compound & symmetry & functional & remark & result \\
\hline
ZrMn$_2$Ba$_3$O$_9$ & P6$_3$/mmc & r2SCAN+U & - & energy above hull 1 meV/atom; density 6.27 g/cm³ \\
Y6AuZn2 & Immm & DFT (r2SCAN) & - & volume 26.3 Å³/atom \\
Na$_5$LiFe$_2$C$_2$O$_{14}$P$_2$ & Pm & r2SCAN+U & - & computed least direct gap 3.34 eV \\
TiP4 & C2/c & DFT (r2SCAN) & - & nearest neighbours (P–P) 2.19 Å; nearest neighbours (Ti–P) 2.47 Å \\
Au$_2$Pt$_2$Sc$_5$ & Cmce & DFT (r2SCAN) & - & energy of formation -0.99 eV/atom \\
PdMg$_{11}$Ba & C2/m & DFT (r2SCAN) & - & permittivity at 633 nm (ε1) -19; permittivity at 633 nm (ε2) 15 \\
PrCo2Ge2 & I4/mmm & DFT (r2SCAN) & - & reflectance (450 nm) 40 %; reflectance (550 nm) 45 %; reflectance (633 nm) 44 %; reflectance (650 nm) 44 % \\
Zr$_3$HfSb$_4$ & P3m1 & DFT (r2SCAN) & - & reflectance (450 nm) 43 %; reflectance (550 nm) 42 %; reflectance (633 nm) 45 %; reflectance (650 nm) 46 % \\
PtRhY$_2$Si$_4$ & Amm2 & DFT (r2SCAN) & - & states at the Fermi level 0.32 per eV per atom \\
Sm2TmIn3Se6 & C2/m & hybrid DFT (HSE06) & 4f levels left out & computed band gap 1.07 eV \\
TaLaN$_2$ & Pnma & DFT (r2SCAN) & - & states at Fermi level with spin-orbit coupling 0.27 per eV per atom; cohesive energy with spin-orbit coupling 6.69 eV/atom \\
TlMgFeCl5 & C2/c & r2SCAN+U+rVV10 & - & electron density of states mass 17 m_e; effective density of conduction states at 300 K 1.8e+21 per cm³; distance to the next conduction band of its spin 0.00 eV; hole mass 11 m_e; hole density of states mass 9.6 m_e; effective density of valence states at 300 K 7.4e+20 per cm³ \\
InZnP & R-3m & DFT (r2SCAN) & - & shear modulus 28.0 GPa; Young's modulus 69.8 GPa; Poisson ratio 0.25; density 5.58 g/cm³; hydrostatic bulk modulus 45.0 GPa; universal anisotropy index 0.27 \\
KNa$_2$P$_3$O$_6$N$_3$H$_3$·2H$_2$O & P-1 & DFT (r2SCAN) & - & gap slope with pressure 135 meV/GPa; computed gap slope with log volume -4.29 eV; computed least direct gap slope with log volume -4.33 eV; hydrostatic bulk modulus 31.8 GPa \\
Al$_{16}$Rh$_7$Hf$_6$ & Fm-3m & DFT (r2SCAN) & - & reflectance (450 nm) 53 %; reflectance (550 nm) 49 %; reflectance (633 nm) 44 %; reflectance (650 nm) 44 % \\
Zr$_3$HfC$_2$Se$_2$ & P3m1 & DFT (r2SCAN) & - & interband ε2 (3 eV) 7.8; interband ε2 (5 eV) 11 \\